wurtzite AlN in P63mc, Li on Al's site next to Sc on Al's site, charge +1, spin 3/2, about Cs symmetry, nucleus: N with 3 Al at 1.91 to 1.94 Å and 1 Li at 2.11 Å, with the most spin by PBEsol on HSE06 geometries -> ¹⁴N isotropic hyperfine coupling constant 4.12 MHz, ¹⁴N anisotropic hyperfine constant b (A∥ = a + 2b) 7.84 MHz, ¹⁴N quadrupole coupling constant e²qQ/h 3.47 MHz, Voronoi spin population of the atom 0.539 electrons
h-BN in P63/mmc, Mg on B's site next to interstitial H, at the measured lattice, charge -1, spin 1/2, about Cs symmetry, nucleus: N with 3 B at 1.43 to 1.48 Å, 1.48 Å from the atom with the most spin, mean of 2 alike by HSE (remark: this charge is never the stable one) -> ¹⁴N isotropic hyperfine coupling constant 10.1 MHz, ¹⁴N anisotropic hyperfine constant b (A∥ = a + 2b) 1.94 MHz, ¹⁴N quadrupole coupling constant e²qQ/h -0.49 MHz, asymmetry parameter of the electric-field-gradient (EFG) tensor 0.67, Voronoi spin population of the atom 0.046 electrons, local s-channel spin population (PAW-sphere projection) 0.003 electrons